Simulation summary

crystal & symmetry & case & functional & remark & substitution energy E_sub [eV] \\
\hline
AlAs5Ga6P2 & Cm, #8 & Si_P (next to 1 Al and 3 Ga), 1-in-6 replacement & PET-OMat-S (machine-learned potential) & - & 1.37 \\
Ga8P2As5Sb & Pm & Al substituting for Ga (site 5 of 8), 1 in 16 & r2SCAN & - & -0.34 \\
Th3Sb4 & I-43d & Ge substituting for Sb, 1 in 16 & PBEsol & - & 0.67 \\
CuIr4 & I4/m, #87 & Au_Cu, 1-in-8 replacement & HSE06 & doubtful: it includes the strain energy of another functional's geometry & 1.14 \\
Ba4Rh2Ag & I-42d & Au substituting for Ag, 1 in 4 & SevenNet-0 (machine-learned potential) & - & -0.88 \\
ordered AgTe0.5S0.5 & P1, #1 & Zn_Ag (site 3 of 4), 1-in-16 replacement & SG4 & doubtful: it includes the strain energy of another functional's geometry & 0.18 \\
CsYbCl3 & R-3m & Ba substituting for Cs, 1 in 7 & r2SCAN & - & 1.98 \\
gamma-Ti3O5 & C2/c & Pt substituting for Ti (site 2 of 2), 1 in 12 & LDA & doubtful: it includes the strain energy of another functional's geometry & 6.17 \\
Ca2ScRh7P3 & I-4m2 & Ti substituting for Ca, 1 in 4 & HSE06 & - & 0.60 \\
alpha-quartz germanium(IV) oxide & P3121, #152 & Na_Ge, 1-in-9 replacement & PBEsol & - & 5.42 \\
fluorite-type gold dialuminide & - & Ge_Al, 1-in-16 replacement & LDA & doubtful: it includes the strain energy of another functional's geometry & 0.86 \\
Nb3S4 & P63/m, #176 & vanadium at the niobium position, 1-in-12 replacement & PBEsol & - & 0.42 \\
GaIn2P2Sb & I-4m2, #119 & Pb_In, 1-in-10 replacement & MACE-MPA-0 (machine-learned potential) & - & 0.85 \\
Al2As5BGa2 & R3m, #160 & Si_Al (site 2 of 2), 1-in-8 replacement & PET-OMAD-S (machine-learned potential) & - & 0.92 \\
CaO4Tl2 & Cmcm, #63 & Pb_Tl, 1-in-12 replacement & SevenNet-l3i5 (machine-learned potential) & - & -0.74 \\
hexagonal GeSb4Te7 & P-3m1 & Re substituting for Sb (site 1 of 2), 1 in 12 & r2SCAN+rVV10 & doubtful & 1.88 \\
BIr6Ti2 & P4/mmm, #123 & Fe_Ir (13-fold site), 1-in-24 replacement & HSE06 & doubtful: it includes the strain energy of another functional's geometry & 0.87 \\
NbIr3 & Pm-3m & Al substituting for Nb, 1 in 8 & HSE06 & doubtful & 0.67 \\
hexagonal zirconium monophosphide & - & B_P (site 1 of 2), 1-in-16 replacement & r2SCAN & - & 1.72 \\
NiRh2Sc & P4/mmm, #123 & Pt_Ni, 1-in-8 replacement & r2SCAN & - & -1.03 \\
Ca2Pt2In3Ga & Cm & Hf substituting for Ca (next to 3 Ga, 7 In and 3 Pt), 1 in 8 & PET-OMAD-S (machine-learned potential) & - & 1.02 \\
Al4Ca2Ga3Zn & P-4m2, #115 & Sn_Ga (4-fold site), 1-in-12 replacement & PBEsol & - & 0.47 \\
NiHgF6 & R-3 & Cd substituting for Hg, 1 in 4 & PBEsol & - & -2.23 \\
orthorhombic tungsten diphosphide & - & Mg_W, 1-in-12 replacement & SOGGA & doubtful: it includes the strain energy of another functional's geometry & 1.98 \\
Ge5Ta8 & R-3m, #166 & Sn_Ge (12-fold site), 1-in-10 replacement & BEEF-vdW & doubtful: it includes the strain energy of another functional's geometry & 1.24 \\
rhombohedral germanium(II) telluride & - & Ti_Ge, 1-in-16 replacement & PBEsol & - & -0.22 \\
Y2ScIn3Se6 & C2/m & Ca substituting for Y, 1 in 6 & PBEsol & doubtful & 0.57 \\
AgBrH3N & P21/m, #11 & Pb_Ag, 1-in-8 replacement & PET-OMat-S+D3(BJ) (machine-learned potential) & - & -0.33 \\
double perovskite GeLa2MgO6 & - & Fe_Mg, 1-in-4 replacement & r2SCAN & - & 3.76 \\
Cd3SbClI2 & Pm & Te substituting for I (2-fold site), 1 in 8 & HSE06 & doubtful & 1.65 \\
AuGa4Pd3Sr2 & P-4m2, #115 & Cd_Ga (site 1 of 3), 1-in-16 replacement & HSE06 & doubtful: it includes the strain energy of another functional's geometry & 0.44 \\
AsPSiZn & I212121, #24 & Ge_P, 1-in-8 replacement & HSE06 & doubtful: it includes the strain energy of another functional's geometry & 1.92 \\